Calculated properties

Task: estimate the evGW0@r2SCAN result for HIrS₂ (space group P3m1).
Answer: calculated band gap 2.56 eV

Q: What does r2SCAN50 give for RbTaSCl₄ (space group C2) (+1% biaxial strain parallel to (010))?
A: The calculated band gap is 6.22 eV.